First-principles data

Experiment gives ScRu (Pm-3m) a Young's modulus of 155 GPa (B2). With RPBE, we obtain for B2 ScRu [Pm3̄m, no. 221] a DOS near E_F (about ±0.2 eV) of 0.994 states/eV per atom, a mean carrier speed at the Fermi energy of 4.842 10⁵ m/s, a G_H of 51.25 GPa, a VRH Young's modulus of 136.2 GPa, a second-order elastic constant C11 of 225.9 GPa and a second-order elastic constant C12 of 85.19 GPa. Calculations on tetragonal Zr₃Ti₃In₂C₂ [P4̄m2, no. 115] (+2.25% biaxial strain in the (001) plane) with r²SCAN yield a DOS near E_F (about ±0.2 eV) of 0.682 states/eV per atom. Calculations on monoclinic Ni₄In₃Si₃ [Pm, no. 6] with r²SCAN yield a DOS near E_F (about ±0.2 eV) of 0.398 states/eV per atom. Calculations on Fe2RhCo [P4/mmm] (+1.12% shear strain between [100] and [001]) with vdW-DF-C09 yield a DOS near E_F (about ±0.2 eV) of 0.820 states/eV per atom, a mean carrier speed at the Fermi energy of 2.861 10⁵ m/s, a spin polarisation of the electronic states near the Fermi level of -65.87 %, a highest spin moment of any atom of 2.894 μ_B, an E_strained − E_unstrained of 0.801 meV atom⁻¹ and a shearing stress (τ) of 1.861 GPa. Calculations on Hf2InC MAX phase [P63/mmc] (+2.4% uniaxial strain along [1-100], other dimensions held) with GGA-PBE yield a DOS near E_F (about ±0.2 eV) of 0.250 states/eV per atom, an E_strained − E_unstrained of 8.494 meV atom⁻¹ and a uniaxial stress (tension positive) of 6.165 GPa. Calculations on YPdGe [F-43m] with DFT-LDA yield a DOS near E_F (about ±0.2 eV) of 1.185 states/eV per atom and a mean carrier speed at the Fermi energy of 2.437 10⁵ m/s. With vdW-DF-cx, we obtain for trigonal AuAgSn₂ [P3̄m1, no. 164] a DOS near E_F (about ±0.2 eV) of 0.366 states/eV per atom and a mean carrier speed at the Fermi energy of 10.52 10⁵ m/s. Calculations on brucite-type H₂CoO₂ (-0.8% biaxial strain in the (0001) plane) with r2SCAN+rVV10 (remark: doubtful: the average over energy may be far from the value at the Fermi level itself, and can even change the other way) yield a DOS near E_F (about ±0.2 eV) of 0.995 states/eV per atom. Calculations on hcp scandium [P6₃/mmc, no. 194] with GGA-PBE yield a DOS near E_F (about ±0.2 eV) of 2.013 states/eV per atom and a mean carrier speed at the Fermi energy of 2.269 10⁵ m/s. Calculations on cubic Zr₃VC₄ [Pm3̄m, no. 221] with GGA-PBE yield a DOS near E_F (about ±0.2 eV) of 0.350 states/eV per atom. Calculations on BaNi2As2 [I4/mmm] (at 20 GPa) with optB88-vdW yield a DOS near E_F (about ±0.2 eV) of 0.530 states/eV per atom. With GGA-PBE, we obtain for rhombohedral Li₄PdCdAl₂ [R3m, no. 160] a DOS near E_F (about ±0.2 eV) of 0.335 states/eV per atom. With DFT-LDA, we obtain for trigonal Al₂NP [P3m1, no. 156] a DOS near E_F (about ±0.2 eV) of 0.263 states/eV per atom. Calculations on rhombohedral InGaAsSb [R3m, no. 160] with PBE+D3(BJ) yield a DOS near E_F (about ±0.2 eV) of 0.104 states/eV per atom. Calculations on Ni [Im-3m] with r²SCAN yield a DOS near E_F (about ±0.2 eV) of 1.737 states/eV per atom and a mean carrier speed at the Fermi energy of 3.122 10⁵ m/s. With GGA-PBE, we obtain for HfNbCN [P4/mmm] a DOS near E_F (about ±0.2 eV) of 0.369 states/eV per atom and a mean carrier speed at the Fermi energy of 7.671 10⁵ m/s. With optB88-vdW, we obtain for rhombohedral Ir₄PtNi₂Al [R3̄m, no. 166] a DOS near E_F (about ±0.2 eV) of 1.317 states/eV per atom. Calculations on rhombohedral Nb₃Ta₃Al₂ [R32, no. 155] (on the lattice of Nb3Mo3Al2) with DFT-LDA yield a DOS near E_F (about ±0.2 eV) of 1.285 states/eV per atom. Calculations on tetragonal CaMgHf₂P₄ [P4/mmm, no. 123] (+6.75% shear strain between [110] and [001]) with GGA-PBE yield a DOS near E_F (about ±0.2 eV) of 0.234 states/eV per atom, an E_strained − E_unstrained of 12.21 meV atom⁻¹ and a shearing stress (τ) of 3.042 GPa. With r²SCAN, we obtain for RhIrAl2 [P4/mmm] a DOS near E_F (about ±0.2 eV) of 0.242 states/eV per atom and a mean carrier speed at the Fermi energy of 4.762 10⁵ m/s. With TPSS, we obtain for orthorhombic TiIrO₄ [Cmmm, no. 65] (-1% uniaxial strain along [001]) a DOS near E_F (about ±0.2 eV) of 0.364 states/eV per atom. Calculations on orthorhombic Ga₄Sb₃Bi [Pmm2, no. 25] with DFT-LDA (remark: doubtful) yield a DOS near E_F (about ±0.2 eV) of 0.015 states/eV per atom. With GGA-PBEsol, we obtain for isoferroplatinum (FePt₃) (remark: not the ground state) a DOS near E_F (about ±0.2 eV) of 1.120 states/eV per atom, a spin polarisation of the electronic states near the Fermi level of -39.47 %, a G_H of 99.82 GPa, a VRH Young's modulus of 265.4 GPa, a second-order elastic constant C11 of 358.2 GPa and a second-order elastic constant C12 of 209.7 GPa. With GGA-PBE, we obtain for monoclinic Pd₄SiGe₃ [Pm, no. 6] (on the lattice of Ni4SiGe3) a DOS near E_F (about ±0.2 eV) of 0.196 states/eV per atom. With GGA-PBE, we obtain for cubic HfZrPtAl [F4̄3m, no. 216] (on the lattice of HfZrNiAl) a DOS near E_F (about ±0.2 eV) of 1.527 states/eV per atom and a mean carrier speed at the Fermi energy of 2.450 10⁵ m/s. With DFT-LDA, we obtain for orthorhombic TiWCo₃Ni₃ [Pmm2, no. 25] (on the lattice of TiWRu3Ni3) a DOS near E_F (about ±0.2 eV) of 0.693 states/eV per atom, a spin polarisation of the electronic states near the Fermi level of -37.54 % and a highest spin moment of any atom of 0.272 μ_B. Calculations on monoclinic PdNi₃GeSi₃ [Pm, no. 6] (at 4 GPa) with GGA-PBEsol yield a DOS near E_F (about ±0.2 eV) of 0.324 states/eV per atom. With GGA-PBEsol, we obtain for tetragonal MnRu₃ [P4/mmm, no. 123] (remark: doubtful) a DOS near E_F (about ±0.2 eV) of 1.250 states/eV per atom, a mean carrier speed at the Fermi energy of 4.465 10⁵ m/s, a direction-averaged Drude plasma frequency of 8.520 eV, a ħω_p,ab of 8.775 eV, an intraband plasma energy for polarisation parallel to the c axis of 7.986 eV and a directionally averaged resistivity–mean free path product of 4.042 10⁻¹⁶ Ω m². With PBEsol+D3(BJ), we obtain for hexagonal SnC₆ [P6/mmm, no. 191] a DOS near E_F (about ±0.2 eV) of 0.249 states/eV per atom. With DFT-LDA, we obtain for orthorhombic WMo [Cmmm, no. 65] a DOS near E_F (about ±0.2 eV) of 0.538 states/eV per atom and a mean carrier speed at the Fermi energy of 7.942 10⁵ m/s. With GGA-PBEsol, we obtain for C54 niobium disilicide [Fddd, no. 70] a DOS near E_F (about ±0.2 eV) of 0.325 states/eV per atom. With BLYP, we obtain for LiInAuSn [F-43m] a DOS near E_F (about ±0.2 eV) of 0.471 states/eV per atom.